First-principles data

DD-RSH-CAM gives Cd(B) in cubic boron arsenide in F-43m, cubic a nearest-neighbour Cd–As distance, charge state +1 of 2.37 angstrom, a distance of the Cd atom from the lattice site, charge +1 of 0.06 angstrom, a nearest-neighbour Cd–As distance, charge state 0 of 2.36 angstrom and a distance of the Cd atom from the lattice site, charge 0 of 0.06 angstrom.